Computed values

According to r2SCAN meta-GGA, V6Ge2B (space group P-62m) has a n(B 2p) per atom summed over filled states of 2.7 and a DOS-weighted average of E − EF over occupied B 2p states of -3.41 eV.
At the r2SCAN meta-GGA level, NiRhRuO6 (space group P-31c) shows a ⟨μ_spin(Ni)⟩ including induced moments of 1.72 Bohr magnetons, a ⟨μ_spin(Rh)⟩ including induced moments of 1.59 Bohr magnetons and a ⟨μ_spin(Ru)⟩ including induced moments of 2.69 Bohr magnetons.
According to r2SCAN+rVV10, Mg(BC4N4)2·2H2O (space group I-42d) has an electron density-of-states effective mass of 6.4 m_0, a conduction-band effective DOS at 300 K of 4.1e+20 cm^-3, a gap to the next-higher conduction band of 0.00 eV, a mh* (DOS) of 43 m_0, an effective valence band density of states (300 K) of 7e+21 cm^-3 and a VB1–VB2 splitting of 0.00 eV.
According to HSE06 hybrid DFT, Sc4Te5Se (space group C2/m) has a calculated band-gap energy (incl. SOC) of 0.00 eV.
According to r2SCAN+rVV10, Rb2Pt(SeO3)2 (space group C2/m) has a formation energy of -1.15 eV/atom.
At the r2SCAN meta-GGA level, MoIr5 (space group Cmmm) shows an average partial charge on molybdenum by Bader partitioning of 1.25 e and an average partial charge on iridium by Bader partitioning of -0.25 e.
According to r2SCAN meta-GGA, Ni3Rh7 (space group C2/m) has an average partial charge on nickel by Bader partitioning of 0.24 e and an average partial charge on rhodium by Bader partitioning of -0.10 e.
At the r2SCAN meta-GGA level, PuSn3 (space group Pm-3m) shows a reflectivity for light of wavelength 450 nm of 63 %, a reflectivity for light of wavelength 550 nm of 71 %, a reflectivity for light of wavelength 633 nm of 71 % and a reflectivity for light of wavelength 650 nm of 71 %.
At the r2SCAN meta-GGA level, Sr2CuMnO3S (space group P4/nmm) shows a N_4d(EF) of Sr in states/(eV·Sr atom) of 0.009, a N_3d(EF) of Cu in states/(eV·Cu atom) of 0.13, a N_3d(EF) of Mn in states/(eV·Mn atom) of 0.39, a N_2p(EF) of O in states/(eV·O atom) of 0.12 and a N_3p(EF) of S in states/(eV·S atom) of 0.14.
According to r2SCAN meta-GGA, Mg3Ag12Ga (space group P4/mmm) has a n(Ag 4d) per atom summed over filled states of 9.9, a DOS-weighted average of E − EF over occupied Ag 4d states of -5.11 eV, a n(Ga 4s) per atom summed over filled states of 1.5, a DOS-weighted average of E − EF over occupied Ga 4s states of -6.32 eV, a n(Ga 4p) per atom summed over filled states of 2.7 and a DOS-weighted average of E − EF over occupied Ga 4p states of -3.24 eV.
At the r2SCAN+U+rVV10 level, CsCo2PuCl8 (space group R32) shows an absolute local spin moment on Co including SOC of 2.55 Bohr magnetons, an absolute local spin moment on Pu including SOC of 4.55 Bohr magnetons and a net spin moment with SOC of 1.12 μB per formula unit.
At the r2SCAN meta-GGA level, LaY2MgCo (space group P4/mmm) shows an average partial charge on lanthanum by Bader partitioning of 0.81 e, an average partial charge on yttrium by Bader partitioning of 1.17 e, an average partial charge on magnesium by Bader partitioning of -0.93 e and an average partial charge on cobalt by Bader partitioning of -2.22 e.
According to r2SCAN meta-GGA, TiFe2Al5 (space group I4/mmm) has a net spin moment of 0.56 μB per atom.
According to r2SCAN meta-GGA, Ca5Bi (space group Cmmm) has a B0 of 23 GPa.
At the r2SCAN+rVV10 level, C22H18N4O2 (space group P-1) shows an average volume of carbon atoms by Bader partitioning of 10.1 Å³, an average volume of hydrogen atoms by Bader partitioning of 5.5 Å³, an average volume of oxygen atoms by Bader partitioning of 16.6 Å³ and an average volume of nitrogen atoms by Bader partitioning of 15.0 Å³.
According to HSE06 hybrid DFT, ZnPt3O6 (space group Cmmm) has a calculated band gap of 1.23 eV.
At the r2SCAN meta-GGA level, ScFe2Ge2 (space group I4/mmm) shows a closest Ge–Ge contact distance of 2.40 Å, a Fe–Ge nearest-neighbor distance of 2.43 Å and a Sc–Ge nearest-neighbor distance of 2.92 Å.
At the r2SCAN+rVV10 level, RbKSiSeS2 (space group C2/m) shows a VB1–VB2 splitting of 0.12 eV.
According to r2SCAN meta-GGA, LaFe2GeN (space group Cmcm) has an electronic DOS at the Fermi energy of 0.066 per eV per atom.
According to HSE06 hybrid DFT, Cu3MnS4 (space group Pmn21) has a calculated spin-resolved band gap (one channel) of 2.78 eV.
At the r2SCAN meta-GGA level, Ta3Nb4Mo2 (space group C2/m) shows a n(Ta 5d) per atom summed over filled states of 3.9, a DOS-weighted average of E − EF over occupied Ta 5d states of -1.84 eV, a n(Nb 4d) per atom summed over filled states of 4.3, a DOS-weighted average of E − EF over occupied Nb 4d states of -1.74 eV, a n(Mo 4d) per atom summed over filled states of 5.3 and a DOS-weighted average of E − EF over occupied Mo 4d states of -2.04 eV.
At the r2SCAN meta-GGA level, YbRhO3 (space group Cmcm) shows a n(O 2p) per atom summed over filled states of 4.9 and a DOS-weighted average of E − EF over occupied O 2p states of -4.14 eV.
At the r2SCAN+U level, Na2MnOsO6 (space group I4/m) shows an imaginary dielectric function ε2 (interband only) at 3 eV of 9.1 and an imaginary dielectric function ε2 (interband only) at 5 eV of 2.0.
According to r2SCAN meta-GGA, Y4Ni3Zn (space group Pmm2) has a worst-axis resistivity scaling figure of merit ρ0 × λ of 44.5 ×10⁻¹⁶ Ω m².